isolated slab with 5 metal-atom layers built from bulk P21/c Hf0.5Zr0.5O2 in the (-111) orientation, Hf and Zr in alternate planes, with 5 H2O taken up on each face per 44 Å² cell
functional: r²SCAN+rVV10
remark: not checked against measurements; some molecules are loosely bound and turn easily; sensitive to the arrangement of H
mean nearest-neighbor cation–anion distance in cation layer 1 from the face with higher E_vac: 2.141 Å
mean nearest-neighbor cation–anion distance in cation layer 2 from the face with higher E_vac: 2.133 Å
mean nearest-neighbor cation–anion distance in cation layer 3 from the face with higher E_vac: 2.134 Å
mean nearest-neighbor cation–anion distance in cation layer 4 from the face with higher E_vac: 2.133 Å
mean nearest-neighbor cation–anion distance in cation layer 5 from the face with higher E_vac: 2.144 Å

isolated slab with 2 metal-atom layers built from bulk ferroelectric Pca21 ZrO2 in the (111) orientation, polar axis c, bare
functional: r²SCAN+rVV10
remark: not checked against measurements
layer-averaged bond length for cation layer 1 (layer 1 at the positive polar face): 2.116 Å
layer-averaged bond length for cation layer 2 (layer 1 at the positive polar face): 2.115 Å

free-standing HfO2 slab (parent phase: tetragonal P42/nmc, orientation: (101), cation layers: 6), indexed on a 3.6 × 3.6 × 5.2 Å cell, bare
functional: r²SCAN+rVV10
remark: not checked against measurements
⟨d_bond⟩ in cation layer 1 from the surface (both faces averaged): 2.155 Å
⟨d_bond⟩ in cation layer 2 from the surface (both faces averaged): 2.149 Å
⟨d_bond⟩ in cation layer 3 from the surface (both faces averaged): 2.148 Å